| Formula | Symmetry | Theory | Result |
|---|---|---|---|
| Ti6Ca2O11N2 | No. 8 | r2SCAN meta-GGA | elastic constant C44 76.7 GPa; elastic constant C55 48.0 GPa; elastic constant C66 39.2 GPa; elastic constant C15 2.9 GPa; elastic constant C25 1.6 GPa; elastic constant C35 24.0 GPa |
| Zn7NiCa2 | No. 115 | r2SCAN meta-GGA | interband ε2 at 3 eV 4.9; interband ε2 at 5 eV 4.8 |